RuCp2 adsorbed on fluorinated monoclinic ZrO2(-111), with 18.0 F per nm², intact molecule, surface coverage 0.75 nm^-2 | r2SCAN+rVV10 (remark: the surface is metastable, as it has a lower form; a bond of the surface opens) | d_min(Ru_ads-Zr_surf): 2.86 Å | d_min(C_ads-Zr_surf): 2.74 Å | largest change in d(Ru–C) from the free to the adsorbed molecule: 0.037 Å | largest adsorption-induced change in C-C bond length: 0.013 Å